Rh5Cu [P4/mmm]; r2SCAN meta-GGA; ΔE_f 0.04 eV per atom
GdFe2B2 [I4/mmm]; DFT (PBEsol); ΔE_f -0.47 eV per atom
InGa₄AsSb₄ [Imm2]; HSE06 hybrid DFT; ΔE_f -0.27 eV per atom
SnGa₄S₇ [Pc]; DFT-LDA (remark: doubtful: it includes the strain energy of another functional's geometry); ΔE_f -0.72 eV per atom
Mg4La2PtAg [Amm2]; PET-OMAD-S (machine-learned potential); ΔE_f -0.43 eV per atom
LaZn₂As₂ [P3̄m1]; r2SCAN+rVV10 (remark: doubtful: it includes the strain energy of another functional's geometry); ΔE_f -0.80 eV per atom
Nb₁₂Se₃S [Fm3̄]; DFT-LDA (remark: doubtful: it includes the strain energy of another functional's geometry); ΔE_f -0.26 eV per atom
Ti₁₀Ga₆C [P3̄1m]; HSE06 hybrid DFT; ΔE_f -0.58 eV per atom
RuCo2NiPtAl5 [Amm2]; SOGGA (remark: doubtful: it includes the strain energy of another functional's geometry); ΔE_f -0.69 eV per atom
CoPt₇Ge₄ [Pm]; r2SCAN meta-GGA; ΔE_f -0.26 eV per atom
Ba₂Ti₁₃O₂₂ [Cmce]; BEEF-vdW; ΔE_f -3.01 eV per atom
Pd3Au8 [C2/m]; HSE06 hybrid DFT (remark: doubtful: it includes the strain energy of another functional's geometry); ΔE_f -0.12 eV per atom